DFT (PBEsol) predicts that interstitial O at the coherent interface of C54 TiSi2(001) with O-terminated α-quartz SiO2(0001) (a single solute atom per 0.59 nm², 1:1 in-plane cell ratio, misoriented by 0.1°, SiO₂ strained -2.9%/-3.4%, shortest axis taken as a and longest as c) (remark: the same calculation in r2SCAN missed its lab check; an idealized interface, with no sites tried inside the SiO2; the fracture surfaces are metastable; the conductor would break within itself first; the bare oxygen-rich face may have a lower form) has a change in Griffith work of interfacial separation per solute atom (Rice-Wang, negative if embrittling), solute on the TiSi₂ fracture surface of -1.47 eV. r2SCAN with HSE06 band edges gives Feᵢ in rutile magnesium fluoride (at the chemical-potential limit giving the lowest formation energy, Δμ(Fe) = 0 eV (elemental reference)) (remark: a lower state may be missing; an unsure finite-size correction; not checked against measurements) a defect formation energy at the valence band maximum (q = +3) of -9.02 eV, a defect formation energy at the valence band maximum (q = +2) of -6.41 eV and a defect formation energy at mid-gap of 3.06 eV. rev-vdW-DF2 predicts that Ni(CH₂CHCH₂)₂(ad) → Ni(CH₂CHCH₂)(CH₂CCH₂)(ad) + H(ad) on Ni-terminated δ-Ni₂Si(100) (axis lengths b < a < c) with Ni precoverage 22.9 nm⁻² (1.05 nm² of surface per periodic cell) (remark: this method missed its lab check on clean surfaces' barriers; the program warned about an electronic state; only an estimate, as no saddle converged) has a transition-state energy referenced to the vapor-phase reactant of -2.70 eV. DFT (PBEsol) gives Ru_Al substitutional defect at the coincidence-site interface of NiAl(110) and cubic (3C) SiC(111) with Si termination (solute coverage 1 atom per 1.16 nm², 10:14 coincidence cell, 10.9° rotation, SiC strained 1.4% and -0.6%) (remark: the same calculation in r2SCAN missed its lab check; an idealized interface, with no sites tried inside the SiC; includes a transfer of charge that parted faces wouldn't have) a change in Griffith work of interfacial separation per solute atom (Rice-Wang, negative if embrittling), solute on the SiC fracture surface of 1.54 eV. HSE06+D3(BJ)//r2SCAN+rVV10 predicts that a single Au adatom on a MoSe₂ monolayer (remark: the same calculation in r2SCAN+rVV10 missed its lab check on metal adatoms) has an adatom adsorption energy, E_ads = E(slab+atom) − E(slab) − E(atom) of -1.025 eV. DD-PBE0 on HSE06 geometries gives the (F_O–F_O) defect complex in o-hafnium oxide (Pca2₁) (charge state +1, total spin 1/2, O sites with CN = 3 (avg. O–Hf 2.10 Å) and CN = 3 (avg. 2.10 Å), point group ≈ C1) (remark: this charge is never the stable one; the electron may be partly the host's own) a total net spin on fluorine atoms of 0.08 electrons, a total net spin on hafnium atoms of 0.62 electrons and a total net spin on oxygen atoms of 0.30 electrons. PBEsol at r2SCAN's lattice gives the (Mg_Si–V_C) defect complex in 4H-silicon carbide (4H polytype, charge -1, Cs symmetry, local vibrational mode: the highest of 3, mostly of atoms other than the defect's Mg, in a phonon gap) (remark: its lab check passed, but had no case like this) a harmonic frequency ω of 690 1/cm. r2SCAN+rVV10 gives a C atom (in C7H12NOZr; bonded to 3 H and N; one of 2 alike) of the adsorbed product of the step O-Zr(C5H5)(NMe2)2* + H2O → O-Zr(C5H5)(NMe2)(OH)* + HNMe2 (earlier: ZrCp(NMe2)3 binds at O-H and loses NMe2 as HNMe2) on (0001) face of hexagonal-phase La₂O₃ after hydroxylation, with OH at an areal density of 10.0 nm⁻² (coverage 0.83 × 10¹⁴ cm⁻²) (remark: one of several forms of this termination; the surface is metastable, as it has a lower form; the product may have lower forms) a shortest C–H bond length of 1.10 Å, a d_max(C–H) of 1.11 Å, a r(C-N) of 1.45 Å and a z coordinate relative to the highest non-hydrogen atom of the slab without adsorbate of 2.2 Å. optB86b-vdW on r2SCAN geometries predicts that Ge diffusion by exchange with a vacancy in ditantalum nitride (P-31m) (Ta-site species + V_Ta pair, chemical-potential range cut off by elemental precipitation or spontaneous vacancies, stability against other compounds not imposed) (remark: the same calculation in r2SCAN missed its lab check; diffusion in real samples may be far faster) has an activation energy of diffusion with equilibrium vacancies, Ta-rich of 5.37 eV and an activation energy of diffusion with equilibrium vacancies, N-rich of 3.83 eV. r2SCAN meta-GGA gives the (Si_Al–V_La) defect complex in rhombohedral perovskite lanthanum aluminate (charge -2, atom: O with 2 Al at 1.85 to 1.86 Å and 3 La at 2.59 to 2.67 Å, 2.7 Å from the defect) an O Bader charge q (ground state) of -1.56 e and an O Bader charge variation ΔQ with respect to the perfect lattice of -0.01 e. HSE06 (partly with r2SCAN force constants) + T-matrix and Boltzmann transport gives Asᵢ in zinc-blende gallium phosphide (F-43m) (q = -1, no scattering by free electrons or holes) (remark: the same calculation in r2SCAN missed its lab check on dopants that give free carriers; the defect's scattering is probably a little low; from a small supercell, whose images affect the defect strongly) a n_defect for a 10% reduction in κ_L at 300 K of 4.5e+17 per cm³ and a n_defect for a 50% reduction in κ_L at 300 K of 9.6e+18 per cm³. PBEsol on r2SCAN+rVV10 geometries gives a shorted capacitor of polar (Pca21) ZrO2 (001) between W(110) electrodes (8 cation planes thick, bcc W strained to fit the film, abrupt single-domain model, polarization counted from cubic fluorite, with 1/2 H added for each outermost cation at its top interface) (remark: not checked against measurements) a difference in average electron barrier height of the two interfaces (polarization up minus down) of -0.08 eV and an energy difference between polarization states (up minus down) of -0.09 J/m^2. DFT (PBEsol) predicts that the band of the Si-O stretch of OH bonded to Si (one mode per cell) at the reacting site after the step O-H* + Hf(NEt2)4 → O-Hf(NEt2)3* + HNEt2 on α-cristobalite SiO₂(101) with a single-silanol density of 4.9 nm⁻² (cell covering 1.6 square nanometres) (remark: such values missed their lab check in r2SCAN+rVV10; the product may have lower forms) has a harmonic frequency ω of 970 1/cm. HSE06 hybrid DFT predicts that the (Be_B–V_N) defect complex in c-boron nitride (charge -1, spin 1/2, about Cs symmetry, nucleus: Be with 3 N at 1.67 to 1.70 Å, part of the defect, 2.48 Å from the atom with the most spin) has a ⁹Be Fermi contact parameter of 3.46 MHz, a dipolar hyperfine coupling constant T of ⁹Be (A∥ = a_iso + 2T) of -0.98 MHz, a ⁹Be quadrupole coupling constant of 0.78 MHz, an EFG asymmetry (V_xx − V_yy)/V_zz of 0.01, an atomic spin population (Voronoi partitioning) of 0.035 electrons and an integrated s spin density inside the atomic PAW sphere of -0.003 electrons. rev-vdW-DF2 predicts that SiH₂Cl adsorbed on the Si-terminated (110) face of Mo₃Si after preadsorption of 3.7 PF₃ species per nm² (1.35 nm² of surface per periodic cell) has a net Bader charge of the adsorbate of -0.20 e, an adsorbate-induced work function change of 0.05 eV and a highest unscaled harmonic adsorbate frequency ω_max of 2107 1/cm. optB88-vdW on rev-vdW-DF2 geometries predicts that an ordered monolayer of the carboxylic acid C19H38O2 (R-COOH → RCOO* + ½ H2, R = octadecyl) on bare NiAl(110) (3.46 molecules per nm², 2 per cell) (remark: not checked against measurements) has a ΔE_rxn per molecule (vs uncoated surface + gas, negative if favourable) of -3.69 eV.